Computed values

* NbPt8 (space group I4/mmm): r2SCAN meta-GGA net moment 0.0 μB/atom
* ScPtSi₂ (space group Pnma): r2SCAN meta-GGA net moment 0.0 μB/atom
* cubic Bi₂Sn₂O₇: HSE06+D3 net moment 0.0 μB/atom
* Sc2C (space group R-3m): r2SCAN meta-GGA (remark: the magnetic order is undecided) net moment 0.1 μB/atom
* Cs₁₂PbHg₁₁Sb₁₂Se₃₆ (space group Cm): HSE06 hybrid DFT net moment 0.0 μB/atom
* Ag₁₆Sn₇RuTe₈S₁₆ (space group P1): r2SCAN+rVV10 net moment 0.0 μB/atom
* AsS₂ (space group C2): r2SCAN meta-GGA net moment 0.0 μB/atom
* Pr₂NBrCl₂ (space group Ibam): r2SCAN+rVV10 (remark: 4f moments left out) net moment 0.0 μB/atom
* In₇CrV₈O₃₂ (space group C2/m): r2SCAN meta-GGA (remark: the magnetic order is undecided) net moment 0.1 μB/atom
* Ti₄NiC₂ (space group I4/mmm): r2SCAN meta-GGA net moment 0.0 μB/atom
* langasite-type La₃Zn₃Ge₂SbO₁₄: r2SCAN meta-GGA net moment 0.0 μB/atom
* Y₂₇GeN₂₆ (space group Fm-3m): HSE06 hybrid DFT (remark: the magnetic order is undecided) net moment 0.0 μB/atom
* MnN (space group F-43m): r2SCAN meta-GGA net moment 0.0 μB/atom
* Ca3YIn4 (space group P4/mmm): r2SCAN meta-GGA net moment 0.0 μB/atom
* SiAs₂Te₄ (space group R-3m): r2SCAN meta-GGA net moment 0.0 μB/atom
* Fe14GaSi (space group P4/mmm): r2SCAN meta-GGA net moment 2.3 μB/atom
* RbUO₃Br (space group P2₁/m): r2SCAN+rVV10 net moment 0.0 μB/atom
* K3GaS3 (space group P21/c): r2SCAN meta-GGA net moment 0.0 μB/atom
* KEuAsSe₃ (space group P2₁/c): r2SCAN+rVV10 (remark: the magnetic order is undecided) net moment 1.2 μB/atom
* CaIr₂Ga₂ (space group P4/nmm): r2SCAN meta-GGA net moment 0.0 μB/atom
* Mg₂ZnP₂ (space group P3m1): r2SCAN meta-GGA net moment 0.0 μB/atom
* Rb₂PtAs₂ (space group Cmcm): r2SCAN+rVV10 net moment 0.0 μB/atom
* Ag₂ZnGeTe₃Se (space group Cm): r2SCAN+rVV10 net moment 0.0 μB/atom
* ordered BeSiAs₀.₅P₁.₅ (space group C2): HSEsol net moment 0.0 μB/atom
* RbAuS₃ (space group C2/c): r2SCAN meta-GGA net moment 0.0 μB/atom
* Ta₂NbS₆ (space group P-31m): vdW-DF-cx net moment 0.0 μB/atom
* Fe₈Ni (space group R-3): r2SCAN meta-GGA net moment 2.5 μB/atom
* Y₃₆W₅SbO₇₂ (space group P-1): r2SCAN meta-GGA (remark: the magnetic order is undecided) net moment 0.0 μB/atom
* La2Zn5Al (space group Cmcm): r2SCAN meta-GGA net moment 0.0 μB/atom
* BaAl₂Ge₂ (space group P-3m1): r2SCAN meta-GGA net moment 0.0 μB/atom
* Sr₂ZnUO₆ (space group P2₁/c): GGA-PBEsol net moment 0.0 μB/atom
* KAgTe (space group Pnma): r2SCAN+rVV10 net moment 0.0 μB/atom